First-principles data

* (SCl2)(POCl3) in P-1, No. 2: r2SCAN+D4 formation energy -0.86 eV/atom
* Tl4Cr8O25 in Cm: r2SCAN+U formation energy -1.58 eV/atom
* wurtzite MnO: PBE+U formation energy -2.02 eV/atom; vs observed: MnO (manganosite, Fm-3m): formation enthalpy -385.22 kJ/mol, or -1.9963 eV/atom (298 K, calorimetry)
* Hf2Pt2InSb in I-42d, No. 122: GGA-PBE formation energy -0.89 eV/atom
* MgIn2SiP4 in Pmn21: r²SCAN formation energy -0.45 eV/atom
* Cu3O4 in Pnnm, No. 58: r²SCAN formation energy -0.62 eV/atom
* RbTlTe in P31m: r2SCAN+rVV10 formation energy -0.78 eV/atom
* AgF3 in C2221, no spin: r²SCAN formation energy -1.14 eV/atom
* TlH5P2O8 in C2/c, No. 15: r2SCAN+rVV10 formation energy -1.67 eV/atom
* Rb2TlInH4 in Amm2: HSE formation energy -0.11 eV/atom
* Cs2AgIrO5 in Fmm2, No. 42: r²SCAN formation energy -0.96 eV/atom
* MnFeGe4 in P4/nbm, No. 125: r²SCAN formation energy 0.07 eV/atom
* Al2CrBO6 in P1, No. 1: r2SCAN+U formation energy -2.92 eV/atom
* As2TeSe2 in C2/m, No. 12: rev-vdW-DF2 formation energy -0.09 eV/atom
* Ga2CrS4 in C2/m: r2SCAN+rVV10 formation energy -0.84 eV/atom
* Na3BaNbO5 in C2/m, No. 12: r2SCAN+rVV10 formation energy -2.55 eV/atom
* Mn3PtN antiperovskite: GGA-PBE formation energy -0.38 eV/atom
* BaCrCl4 in I4/mcm: r2SCAN+U formation energy -2.11 eV/atom
* LiGdO2 in P21/c: r²SCAN formation energy -3.01 eV/atom
* ZrPd3 in P63/mmc, No. 194: r²SCAN formation energy -0.83 eV/atom
* SnVF6 in R-3, No. 148: r2SCAN+U formation energy -2.76 eV/atom
* elpasolite Cs2NaBiF6 in Fm-3m, No. 225: PBE0 formation energy -2.73 eV/atom
* Li3FeIn2O6 in C2/m, No. 12: r2SCAN+U formation energy -1.96 eV/atom
* SrBe(OH)4 in P21, No. 4: r2SCAN+rVV10 formation energy -1.92 eV/atom
* Ba2CuTeO6 in C2/m, No. 12: r²SCAN formation energy -2.00 eV/atom
* Rh5Sn3 in P63/mcm, No. 193: GGA-PBE formation energy -0.26 eV/atom
* Ca2BrCl3 in P42nm: r2SCAN+rVV10 formation energy -2.62 eV/atom
* PtVO4 in I41md, No. 109: r²SCAN formation energy -1.65 eV/atom
* ZrRuSi in P-62m, No. 189: r²SCAN formation energy -0.99 eV/atom
* LaCu4Zn in P-6m2, No. 187: r²SCAN formation energy -0.17 eV/atom
* Sr2RhSi3 in P6/mmm: r²SCAN formation energy -0.65 eV/atom
* RbDyS2 in R-3m, No. 166: r2SCAN+rVV10 formation energy -2.18 eV/atom